Calculated properties

Calculations on YMoO₃(121) (space group Pnma, No. 62) with the study of adsorption in HSE06+D4 (starting from r²SCAN's structures) yield an adsorption energy E_ads of H₂O calculated using HSE06 with the D4 dispersion correction of -1.50 eV, an adsorption energy E_ads of NH₃ calculated using HSE06 with the D4 dispersion correction of -1.72 eV and an E_ads(H₂O) − E_ads(NH₃) (HSE06+D4) of 0.22 eV.